| Crystal | Symmetry | System | Theory | Volume per atom [Å3/atom] |
|---|---|---|---|---|
| LaYO3 | C2/m, no. 12 | -1% biaxial strain in the (001) plane | DFT-r2SCAN | 15 |